First-principles data

formula  symmetry  case  theory  result
Zr$_3$TiTe$_8$  C2/m  -  r2SCAN+D3(BJ)  average DOS within approximately ±0.4 eV of the Fermi level 0.318 states/eV per atom
Rb$_2$SrSn$_2$Se$_4$  C2/m  (100) surface plane, film 7.9 angstroms in thickness  r²SCAN  E$_{vac}$ − E$_{CBM}$ 3.05 eV
HfZrTi2N4  R-3m  -  optB88-vdW  average DOS within approximately ±0.4 eV of the Fermi level 0.390 states/eV per atom
Zr2Ti2C3N  R-3m  -  r²SCAN  average DOS within approximately ±0.2 eV of the Fermi level 0.224 states/eV per atom